Ag$_3$Li$_2$Cd (P-3m1) | PBE+D3(BJ) (remark: doubtful: it includes the strain energy of another functional's geometry) | energy relative to the composition-weighted average of AgCd and AgLi in their Pm-3m forms -25.46 meV atom⁻¹
Ag$_3$LiCd$_2$ (P-3m1) | DFT (PBEsol) (remark: doubtful) | energy relative to the composition-weighted average of AgCd and AgLi in their Pm-3m forms -30.69 meV atom⁻¹